At the PBEsol ΔSCF on r2SCAN+rVV10 geometries level, a surface Zn atom (bonded to 3 O, and to Cl of the adsorbate; 1.5 Å below the adsorbate-free surface's top heavy atom) beside intact adsorbed Cl2 on bare, unpassivated amorphous InGaZnO4 (coverage 0.86 × 10¹⁴ cm⁻²) (remark: its lab check passed, but had no case like this; one small patch, and a learned potential made the glass; partly dissociated, with a bond stretched by over 18%; its calibration, in a metal, may not carry over; at best metastable, as a reacted form is lower) shows a core-level Zn 2p3/2 binding energy (from the vacuum level of the adsorbate-free surface, calibrated to one measured line) of 1027.34 eV.